First-principles data

Crystal; Case; Functional; Remark; Fracture-surface segregation energy of a substitutional solute relative to bulk NiSi2, solute on the NiSi2 side (negative if bound) [eV]
Ru substituting for Ni at the coincidence interface of Si-terminated NiSi2(111) with O-terminated α-quartz SiO2(0001); interfacial solute density of one atom per 0.88 nm², 7:4 surface cells in coincidence at 19.1°, SiO2 side strained by 2.4% and 2.4%; r2SCAN; "not checked against measurements; an idealized interface, with no sites tried inside the SiO2; the partner has distorted; the conductor would break within itself first; the bare oxygen-rich face may have a lower form"; 0.27